{"compound": "Te₅Se₃O₁₈", "space_group": "R3", "method": "rVV10", "ΔH_f [eV per atom]": -0.91}
{"compound": "Zn₃BaSi", "space_group": "I4mm", "method": "rev-vdW-DF2", "remark": "doubtful: it includes the strain energy of another functional's geometry", "ΔH_f [eV per atom]": -0.29}
{"compound": "AlNiMoW", "space_group": "F-43m", "method": "LDA", "ΔH_f [eV per atom]": -0.02}
{"compound": "InCuNi₂", "space_group": "P4/mmm", "method": "MACE-MPA-0 (machine-learned potential)", "ΔH_f [eV per atom]": -0.06}
{"compound": "ZnNiCoMn", "space_group": "F-43m", "method": "HSE06", "remark": "doubtful", "ΔH_f [eV per atom]": -0.19}
{"compound": "Al7PAs6", "space_group": "R3m", "method": "r2SCAN", "ΔH_f [eV per atom]": -0.65}
{"compound": "Hg2Cu3S3Te2", "space_group": "R3m", "method": "LDA", "remark": "doubtful: it includes the strain energy of another functional's geometry", "ΔH_f [eV per atom]": -0.12}
{"compound": "AuFe", "space_group": "P4/nmm", "method": "PET-OMat-S (machine-learned potential)", "ΔH_f [eV per atom]": 0.08}